Simulation summary

V10Ge7 (P-31m), Al substituting for Ge (6-fold site), 7.14% Al
functional: DFT-LDA
average DOS within approximately ±0.4 eV of the Fermi level: 0.823 states/eV per atom

LaRhAsF (P4/nmm)
functional: OFR2
remark: doubtful: it includes the strain energy of another functional's geometry
formation energy per atom: -2.1 eV/atom

orthorhombic SrCaHgAs2 (Cmc2_1, no. 36)
functional: HSE
length of lattice vector a: 4.385 Å
unit-cell parameter b: 17.25 Å
lattice parameter c: 7.069 Å
ρ: 5.941 g/cm3
mean NN distance: 2.839 Å
shortest nearest-neighbor distance: 2.681 Å

tetragonal chromium monoboride (I4_1/amd, no. 141), (100) surface plane, film thickness 5.8 Å
functional: GGA-PBEsol
net magnetic moment μ: 0.3 μB per atom

tetragonal MgHgSe2 (I-42d, no. 122), (110) surface plane, film thickness 10.6 Å
functional: SevenNet-0 (machine-learned potential)
γ_surf: 0.3 J/m^2

Ta4Cr, (100)-oriented slab, approximately 7 Å thick, {210} in cubic notation, with vanadium replacing the outermost tantalum
functional: r²SCAN
average DOS within approximately ±0.2 eV of the Fermi level: 1.045 states/eV per atom
spin polarization near the Fermi level: -9.52 %

monoclinic Rb2IrO2F4 (C2/m, no. 12)
functional: r²SCAN
length of lattice vector a: 10.21 Å
unit-cell parameter b: 6.038 Å
lattice parameter c: 4.786 Å
ρ: 5.303 g/cm3
mean NN distance: 2.124 Å
angle β between the conventional lattice vectors a and c: 91.12 degrees

FePtNi3 (Cm)
functional: r²SCAN
average DOS within approximately ±0.4 eV of the Fermi level: 0.943 states/eV per atom
spin polarization near the Fermi level: -67.76 %
max. atomic spin moment ms: 2.986 μB